{"compound": "InGa4As3Sb2", "space_group": "R3m", "system": "(11-20) surface, 4.2 Å film", "method": "PBEsol", "ionization potential [eV]": 5.05}
{"compound": "MgScRhPd", "space_group": "F-43m", "system": "(110) surface, 4.5 Å film", "method": "HISS", "work function [eV]": 3.88}